Simulation summary

According to LAK on r2SCAN geometries, an O atom (neighbours In at 2.12 Å (which has 5 O), In at 2.21 Å (4 O), In at 2.23 Å (6 O), In at 2.24 Å (6 O); 2.43 Å from the defect) at an O vacancy holding one H (charge 0; as H on metal; the missing O was bonded to 2 In, 1 Ga and 1 Zn; nearest metals In at 2.0 Å, In at 2.1 Å, In at 2.5 Å, Zn at 2.6 Å and Ga at 3.2 Å) in a-In–Ga–Zn–O with cation ratio In:Ga:Zn = 3:1:1 (remark: not checked against measurements; a learned potential made the glass; this form is never the stable one in HSE06) has a ¹⁷O isotropic hyperfine coupling constant of -62.3 MHz, a smallest-magnitude principal component of the oxygen-17 hyperfine interaction of -49.4 MHz, an intermediate-magnitude ¹⁷O A-tensor principal component of -49.6 MHz and a principal ¹⁷O HFCC (largest in magnitude) of -87.9 MHz.
At the HSE06 on r2SCAN geometries level, an O atom (neighbours Ga at 1.81 Å (which has 3 O), Zn at 2.00 Å (5 O), Ga at 2.06 Å (5 O); 3.2 Å from the defect) at an O vacancy holding one H (charge 0; as H on metal; the missing O was bonded to 3 Ga; nearest metals Ga at 1.8 Å, Ga at 2.0 Å, Ga at 2.3 Å, In at 2.9 Å and Zn at 3.1 Å) in amorphous In-Ga-Zn oxide (In:Ga:Zn = 1:4:1) (remark: not checked against measurements; a learned potential made the glass; the structure isn't a minimum in HSE06; this form is never the stable one in HSE06) shows a ¹⁷O isotropic hyperfine coupling constant of -52.6 MHz, a smallest-magnitude principal component of the oxygen-17 hyperfine interaction of -34.1 MHz, an intermediate-magnitude ¹⁷O A-tensor principal component of -34.5 MHz and a principal ¹⁷O HFCC (largest in magnitude) of -89.1 MHz.
According to LAK on r2SCAN geometries, an O atom (neighbours Ga at 1.84 Å (which has 4 O), Zn at 1.91 Å (4 O), Zn at 1.98 Å (4 O); 2.44 Å from the defect) at interstitial H (charge 0; as H on metal; nearest metals Zn at 1.7 Å, Zn at 1.8 Å, Ga at 3.1 Å, Ga at 3.2 Å and Zn at 3.7 Å) in a-In–Ga–Zn–O with cation ratio In:Ga:Zn = 1:1:4 (remark: a learned potential made the glass; the structure isn't a minimum in HSE06; this form is never the stable one in HSE06) has a ¹⁷O isotropic hyperfine coupling constant of -40.7 MHz, a smallest-magnitude principal component of the oxygen-17 hyperfine interaction of -22.3 MHz, an intermediate-magnitude ¹⁷O A-tensor principal component of -22.5 MHz and a principal ¹⁷O HFCC (largest in magnitude) of -77.3 MHz.
According to HSE06 on r2SCAN geometries, an O atom (neighbours Ga at 1.82 Å (which has 4 O), Ga at 1.86 Å (3 O), Zn at 1.97 Å (4 O); 3.42 Å from the defect) at an O vacancy holding one H (charge 0; as H on metal; the missing O was bonded to 2 Ga and 1 Zn; nearest metals Ga at 1.9 Å, Zn at 2.5 Å, Ga at 2.7 Å, Zn at 3.1 Å and Zn at 3.2 Å) in a-In–Ga–Zn–O with cation ratio In:Ga:Zn = 1:1:2 (remark: not checked against measurements; a learned potential made the glass; this form is never the stable one in HSE06) has a ¹⁷O isotropic hyperfine coupling constant of -71.0 MHz, a smallest-magnitude principal component of the oxygen-17 hyperfine interaction of -58.1 MHz, an intermediate-magnitude ¹⁷O A-tensor principal component of -58.8 MHz and a principal ¹⁷O HFCC (largest in magnitude) of -96.0 MHz.
According to HSE06 on r2SCAN geometries, an O atom (neighbours Zn at 2.03 Å (which has 4 O), Zn at 2.09 Å (4 O), In at 2.20 Å (4 O), In at 2.20 Å (6 O); 4.89 Å from the defect) at an O vacancy holding one H (charge 0; as H on metal; the missing O was bonded to 2 In and 1 Zn; nearest metals Zn at 1.8 Å, In at 2.1 Å, In at 2.3 Å, In at 3.4 Å and Zn at 3.4 Å) in a-In–Ga–Zn–O with cation ratio In:Ga:Zn = 2:1:3 (remark: not checked against measurements; a learned potential made the glass; it may ionize in a larger cell; this form is never the stable one in HSE06) has a ¹⁷O isotropic hyperfine coupling constant of -60.5 MHz, a smallest-magnitude principal component of the oxygen-17 hyperfine interaction of -49.8 MHz, an intermediate-magnitude ¹⁷O A-tensor principal component of -49.9 MHz and a principal ¹⁷O HFCC (largest in magnitude) of -81.8 MHz.
According to LAK on r2SCAN geometries, an O atom (neighbours Ga at 1.91 Å (which has 3 O), Zn at 2.12 Å (4 O), In at 2.21 Å (4 O), In at 2.27 Å (5 O); 2.45 Å from the defect) at an O vacancy (charge +1; the missing O was bonded to 2 In and 1 Ga; nearest metals Ga at 1.7 Å, In at 2.0 Å, In at 2.3 Å, Ga at 3.3 Å and Zn at 3.8 Å) in InGaZnO$_{4}$ in a low-density amorphous state at 4.75 g/cm³ (remark: not checked against measurements; a learned potential made the glass; this form is never the stable one in HSE06) has a ¹⁷O isotropic hyperfine coupling constant of -82.0 MHz, a smallest-magnitude principal component of the oxygen-17 hyperfine interaction of -70.0 MHz, an intermediate-magnitude ¹⁷O A-tensor principal component of -70.0 MHz and a principal ¹⁷O HFCC (largest in magnitude) of -106 MHz.
According to HSE06 on r2SCAN geometries, an O atom (neighbours Ga at 1.83 Å (which has 4 O), Zn at 2.07 Å (4 O), Zn at 2.07 Å (4 O), Zn at 2.08 Å (3 O); 3.25 Å from the defect) at an O vacancy (charge +1; the missing O was bonded to 2 Ga and 1 Zn; nearest metals Ga at 1.5 Å, Ga at 2.0 Å, Zn at 2.1 Å, Ga at 3.3 Å and Ga at 3.4 Å) in amorphous gallium-zinc oxide (1:1 Ga:Zn) (remark: not checked against measurements; a learned potential made the glass; this form is never the stable one in HSE06) has a ¹⁷O isotropic hyperfine coupling constant of -33.6 MHz, a smallest-magnitude principal component of the oxygen-17 hyperfine interaction of -23.7 MHz, an intermediate-magnitude ¹⁷O A-tensor principal component of -23.8 MHz and a principal ¹⁷O HFCC (largest in magnitude) of -53.4 MHz.
According to r2SCAN, an O atom (neighbours Zn at 1.99 Å (which has 4 O), In at 2.03 Å (4 O), In at 2.33 Å (4 O), In at 2.38 Å (6 O); 3.02 Å from the defect) at an O vacancy (charge +1; the missing O was bonded to 3 In; nearest metals In at 2.1 Å, In at 2.3 Å, In at 3.0 Å, Zn at 3.4 Å and Zn at 3.4 Å) in a-In–Ga–Zn–O with cation ratio In:Ga:Zn = 3:1:2 (remark: not checked against measurements; a learned potential made the glass; it may ionize in a larger cell; this form is never the stable one in HSE06) has a ¹⁷O isotropic hyperfine coupling constant of -88.0 MHz, a smallest-magnitude principal component of the oxygen-17 hyperfine interaction of -70.0 MHz, an intermediate-magnitude ¹⁷O A-tensor principal component of -71.0 MHz and a principal ¹⁷O HFCC (largest in magnitude) of -122 MHz.
According to HSE06 on r2SCAN geometries, an O atom (neighbours Ga at 1.86 Å (which has 4 O), Zn at 2.04 Å (4 O), In at 2.21 Å (5 O), In at 2.61 Å (4 O); 4.44 Å from the defect) at an O vacancy holding one H (charge 0; as H on metal; the missing O was bonded to 1 In, 1 Ga and 1 Zn; nearest metals Ga at 1.8 Å, Zn at 1.9 Å, In at 2.7 Å, Zn at 3.0 Å and Zn at 3.3 Å) in a-In–Ga–Zn–O with cation ratio In:Ga:Zn = 2:1:2 (remark: not checked against measurements; a learned potential made the glass; it may ionize in a larger cell; this form is never the stable one in HSE06) has a ¹⁷O isotropic hyperfine coupling constant of -115 MHz, a smallest-magnitude principal component of the oxygen-17 hyperfine interaction of -108 MHz, an intermediate-magnitude ¹⁷O A-tensor principal component of -108 MHz and a principal ¹⁷O HFCC (largest in magnitude) of -130 MHz.
At the LAK on r2SCAN geometries level, an O atom (neighbours Ga at 1.98 Å (which has 4 O), Zn at 2.02 Å (3 O), In at 2.17 Å (5 O), In at 2.25 Å (6 O); 2.52 Å from the defect) at an O vacancy (charge +1; the missing O was bonded to 2 In and 2 Zn; nearest metals Zn at 1.9 Å, Zn at 2.0 Å, In at 2.4 Å, In at 2.5 Å and Ga at 3.3 Å) in a-In–Ga–Zn–O with cation ratio In:Ga:Zn = 2:1:1 (remark: not checked against measurements; a learned potential made the glass; it may ionize in a larger cell; this form is never the stable one in HSE06) shows a ¹⁷O isotropic hyperfine coupling constant of -83.0 MHz, a smallest-magnitude principal component of the oxygen-17 hyperfine interaction of -77.0 MHz, an intermediate-magnitude ¹⁷O A-tensor principal component of -77.0 MHz and a principal ¹⁷O HFCC (largest in magnitude) of -96.0 MHz.
According to LAK on r2SCAN geometries, an O atom (neighbours Zn at 1.95 Å (which has 4 O), Zn at 1.97 Å (4 O), Zn at 1.99 Å (3 O), Zn at 2.04 Å (4 O); 3.16 Å from the defect) at an O vacancy (charge +1; the missing O was bonded to 1 Ga and 2 Zn; nearest metals Zn at 1.7 Å, Zn at 1.8 Å, Ga at 2.5 Å, Zn at 2.7 Å and Zn at 2.8 Å) in amorphous gallium-zinc oxide (1:5 Ga:Zn) (remark: not checked against measurements; a learned potential made the glass; this form is never the stable one in HSE06) has a ¹⁷O isotropic hyperfine coupling constant of -34.4 MHz, a smallest-magnitude principal component of the oxygen-17 hyperfine interaction of -25.1 MHz, an intermediate-magnitude ¹⁷O A-tensor principal component of -25.2 MHz and a principal ¹⁷O HFCC (largest in magnitude) of -52.8 MHz.
According to r2SCAN, an O atom (neighbours In at 2.05 Å (which has 4 O), In at 2.16 Å (6 O), In at 2.16 Å (5 O); 3.52 Å from the defect) at an O vacancy (charge +1; the missing O was bonded to 4 In; nearest metals In at 1.9 Å, In at 2.2 Å, In at 2.3 Å, In at 2.6 Å and In at 3.6 Å) in amorphous In$_{2}$O$_{3}$ (a-In$_{2}$O$_{3}$) (remark: not checked against measurements; a learned potential made the glass; it may ionize in a larger cell; this form is never the stable one in HSE06) has a ¹⁷O isotropic hyperfine coupling constant of -16.0 MHz, a smallest-magnitude principal component of the oxygen-17 hyperfine interaction of -7.8 MHz, an intermediate-magnitude ¹⁷O A-tensor principal component of -7.9 MHz and a principal ¹⁷O HFCC (largest in magnitude) of -32.3 MHz.
According to HSE06 on r2SCAN geometries, an O atom (neighbours Ga at 1.85 Å (which has 4 O), Ga at 1.89 Å (4 O), Ga at 1.96 Å (5 O); 3.46 Å from the defect) at an O vacancy holding one H (charge 0; as H on metal; the missing O was bonded to 3 Ga; nearest metals Ga at 1.6 Å, Ga at 2.0 Å, Ga at 2.1 Å, Ga at 3.3 Å and Ga at 3.4 Å) in amorphous Ga$_{2}$O$_{3}$ (a-Ga$_{2}$O$_{3}$) (remark: not checked against measurements; a learned potential made the glass; this form is never the stable one in HSE06) has a ¹⁷O isotropic hyperfine coupling constant of -57.8 MHz, a smallest-magnitude principal component of the oxygen-17 hyperfine interaction of -50.2 MHz, an intermediate-magnitude ¹⁷O A-tensor principal component of -50.4 MHz and a principal ¹⁷O HFCC (largest in magnitude) of -72.8 MHz.
According to LAK on r2SCAN geometries, an O atom (neighbours Ga at 1.85 Å (which has 4 O), Ga at 1.87 Å (4 O), Zn at 1.94 Å (4 O); 5.59 Å from the defect) at an O vacancy holding one H (charge 0; as H on metal; the missing O was bonded to 2 Ga and 2 Zn; nearest metals Zn at 1.7 Å, Ga at 2.1 Å, Zn at 2.4 Å, Ga at 2.5 Å and Ga at 3.5 Å) in amorphous gallium-zinc oxide (2:1 Ga:Zn) (remark: not checked against measurements; a learned potential made the glass; this form is never the stable one in HSE06) has a ¹⁷O isotropic hyperfine coupling constant of -104 MHz, a smallest-magnitude principal component of the oxygen-17 hyperfine interaction of -94.0 MHz, an intermediate-magnitude ¹⁷O A-tensor principal component of -94.0 MHz and a principal ¹⁷O HFCC (largest in magnitude) of -125 MHz.
At the LAK on r2SCAN geometries level, an O atom (neighbours Ga at 1.87 Å (which has 5 O), Ga at 2.00 Å (5 O), In at 2.25 Å (6 O); 2.87 Å from the defect) at an O vacancy holding one H (charge 0; as H on metal; the missing O was bonded to 1 In, 1 Ga and 1 Zn; nearest metals Ga at 1.9 Å, In at 2.0 Å, Zn at 2.3 Å, In at 2.8 Å and Ga at 3.0 Å) in a-In–Ga–Zn–O with cation ratio In:Ga:Zn = 3:2:1 (remark: not checked against measurements; a learned potential made the glass; it may ionize in a larger cell; this form is never the stable one in HSE06) shows a ¹⁷O isotropic hyperfine coupling constant of -43.1 MHz, a smallest-magnitude principal component of the oxygen-17 hyperfine interaction of -36.0 MHz, an intermediate-magnitude ¹⁷O A-tensor principal component of -36.3 MHz and a principal ¹⁷O HFCC (largest in magnitude) of -56.8 MHz.
At the HSE06 on r2SCAN geometries level, an O atom (neighbours Zn at 1.98 Å (which has 5 O), Zn at 2.02 Å (4 O), Zn at 2.02 Å (4 O), In at 2.16 Å (5 O); 2.42 Å from the defect) at interstitial H (charge 0; as H on metal; nearest metals Zn at 1.7 Å, In at 2.1 Å, In at 2.4 Å, In at 3.0 Å and In at 3.3 Å) in amorphous indium-zinc oxide (1:1 In:Zn) (remark: a learned potential made the glass; the structure isn't a minimum in HSE06; this form is never the stable one in HSE06) shows a ¹⁷O isotropic hyperfine coupling constant of -25.8 MHz, a smallest-magnitude principal component of the oxygen-17 hyperfine interaction of -0.1 MHz, an intermediate-magnitude ¹⁷O A-tensor principal component of 0.1 MHz and a principal ¹⁷O HFCC (largest in magnitude) of -77.4 MHz.
At the LAK on r2SCAN geometries level, an O atom (neighbours Ga at 1.83 Å (which has 3 O), Ga at 1.89 Å (5 O), Zn at 1.92 Å (4 O); 3.25 Å from the defect) at an O vacancy holding one H (charge 0; as H on metal; the missing O was bonded to 3 Ga; nearest metals Ga at 1.6 Å, Ga at 1.8 Å, Ga at 2.0 Å, Ga at 3.5 Å and Ga at 3.5 Å) in amorphous gallium-zinc oxide (5:1 Ga:Zn) (remark: not checked against measurements; a learned potential made the glass; the structure isn't a minimum in HSE06; this form is never the stable one in HSE06) shows a ¹⁷O isotropic hyperfine coupling constant of -21.5 MHz, a smallest-magnitude principal component of the oxygen-17 hyperfine interaction of -10.8 MHz, an intermediate-magnitude ¹⁷O A-tensor principal component of -11.3 MHz and a principal ¹⁷O HFCC (largest in magnitude) of -42.4 MHz.
At the HSE06 on r2SCAN geometries level, an O atom (neighbours In at 2.14 Å (which has 5 O), In at 2.23 Å (6 O), In at 2.27 Å (6 O), In at 2.34 Å (4 O); 4.75 Å from the defect) at an O vacancy holding one H (charge 0; as H on metal; the missing O was bonded to 3 In and 1 Zn; nearest metals Zn at 2.1 Å, In at 2.1 Å, In at 2.2 Å, In at 2.4 Å and In at 3.4 Å) in amorphous In-Zn oxide (In:Zn = 5:1) (remark: not checked against measurements; a learned potential made the glass; it may ionize in a larger cell; this form is never the stable one in HSE06) shows a ¹⁷O isotropic hyperfine coupling constant of -59.6 MHz, a smallest-magnitude principal component of the oxygen-17 hyperfine interaction of -49.3 MHz, an intermediate-magnitude ¹⁷O A-tensor principal component of -49.8 MHz and a principal ¹⁷O HFCC (largest in magnitude) of -79.8 MHz.
At the HSE06 on r2SCAN geometries level, an O atom (neighbours Ga at 1.84 Å (which has 3 O), Zn at 1.97 Å (4 O), In at 2.11 Å (5 O), In at 2.63 Å (6 O); 2.82 Å from the defect) at an O vacancy (charge +1; the missing O was bonded to 1 In, 1 Ga and 1 Zn; nearest metals Ga at 1.7 Å, In at 2.0 Å, Zn at 2.3 Å, In at 3.2 Å and Zn at 3.4 Å) in amorphous In-Ga-Zn oxide (In:Ga:Zn = 4:2:3) (remark: not checked against measurements; a learned potential made the glass; this form is never the stable one in HSE06) shows a ¹⁷O isotropic hyperfine coupling constant of -18.5 MHz, a smallest-magnitude principal component of the oxygen-17 hyperfine interaction of -7.9 MHz, an intermediate-magnitude ¹⁷O A-tensor principal component of -8.3 MHz and a principal ¹⁷O HFCC (largest in magnitude) of -39.3 MHz.
At the r2SCAN level, an O atom (neighbours Ga at 1.83 Å (which has 4 O), Ga at 1.97 Å (5 O), In at 2.11 Å (4 O); 5.81 Å from the defect) at an O vacancy holding one H (charge 0; as H on metal; the missing O was bonded to 3 Ga; nearest metals Ga at 1.8 Å, Ga at 1.8 Å, Ga at 2.4 Å, Ga at 3.4 Å and Ga at 3.5 Å) in amorphous indium-gallium oxide (1:5 In:Ga) (remark: not checked against measurements; a learned potential made the glass; this form is never the stable one in HSE06) shows a ¹⁷O isotropic hyperfine coupling constant of -52.1 MHz, a smallest-magnitude principal component of the oxygen-17 hyperfine interaction of -38.3 MHz, an intermediate-magnitude ¹⁷O A-tensor principal component of -38.7 MHz and a principal ¹⁷O HFCC (largest in magnitude) of -79.2 MHz.
According to LAK on r2SCAN geometries, an O atom (neighbours Ga at 1.87 Å (which has 4 O), In at 2.07 Å (5 O), In at 2.09 Å (3 O); 3.29 Å from the defect) at an O vacancy (charge +1; the missing O was bonded to 3 In; nearest metals In at 1.7 Å, In at 2.2 Å, In at 2.3 Å, In at 3.2 Å and In at 3.6 Å) in a-In–Ga–Zn–O with cation ratio In:Ga:Zn = 10:1:1 (remark: not checked against measurements; a learned potential made the glass; this form is never the stable one in HSE06) has a ¹⁷O isotropic hyperfine coupling constant of -35.4 MHz, a smallest-magnitude principal component of the oxygen-17 hyperfine interaction of -25.9 MHz, an intermediate-magnitude ¹⁷O A-tensor principal component of -26.2 MHz and a principal ¹⁷O HFCC (largest in magnitude) of -54.1 MHz.
According to r2SCAN, an O atom (neighbours Ga at 1.84 Å (which has 4 O), Ga at 1.84 Å (3 O), Ga at 2.03 Å (5 O); 3.23 Å from the defect) at an O vacancy holding one H (charge 0; as H on metal; the missing O was bonded to 2 Ga and 1 Zn; nearest metals Ga at 1.6 Å, Ga at 1.9 Å, Zn at 2.2 Å, Ga at 3.2 Å and Ga at 3.3 Å) in a-In–Ga–Zn–O with cation ratio In:Ga:Zn = 1:3:2 (remark: not checked against measurements; a learned potential made the glass; this form is never the stable one in HSE06) has a ¹⁷O isotropic hyperfine coupling constant of -53.0 MHz, a smallest-magnitude principal component of the oxygen-17 hyperfine interaction of -43.7 MHz, an intermediate-magnitude ¹⁷O A-tensor principal component of -44.0 MHz and a principal ¹⁷O HFCC (largest in magnitude) of -71.4 MHz.
At the LAK on r2SCAN geometries level, an O atom (neighbours Zn at 1.95 Å (which has 4 O), Zn at 1.97 Å (4 O), Zn at 1.98 Å (4 O), Zn at 2.00 Å (5 O); 2.35 Å from the defect) at interstitial H (charge 0; as H on metal; nearest metals Zn at 1.7 Å, Zn at 1.8 Å, Zn at 2.8 Å, Zn at 2.9 Å and In at 2.9 Å) in amorphous indium-zinc oxide (1:3 In:Zn) (remark: a learned potential made the glass; the structure isn't a minimum in HSE06; this form is never the stable one in HSE06) shows a ¹⁷O isotropic hyperfine coupling constant of -43.7 MHz, a smallest-magnitude principal component of the oxygen-17 hyperfine interaction of -16.8 MHz, an intermediate-magnitude ¹⁷O A-tensor principal component of -17.0 MHz and a principal ¹⁷O HFCC (largest in magnitude) of -97.4 MHz.
According to LAK on r2SCAN geometries, an O atom (neighbours Zn at 1.97 Å (which has 3 O), Zn at 1.99 Å (4 O), Zn at 2.00 Å (4 O), In at 2.33 Å (6 O); 2.31 Å from the defect) at an O vacancy (charge +1; the missing O was bonded to 4 Zn; nearest metals Zn at 1.8 Å, Zn at 1.8 Å, Zn at 1.9 Å, Zn at 2.1 Å and Ga at 3.4 Å) in a-In–Ga–Zn–O with cation ratio In:Ga:Zn = 5:1:6 (remark: not checked against measurements; a learned potential made the glass; it may ionize in a larger cell; this form is never the stable one in HSE06) has a ¹⁷O isotropic hyperfine coupling constant of -48.0 MHz, a smallest-magnitude principal component of the oxygen-17 hyperfine interaction of -40.6 MHz, an intermediate-magnitude ¹⁷O A-tensor principal component of -41.0 MHz and a principal ¹⁷O HFCC (largest in magnitude) of -62.4 MHz.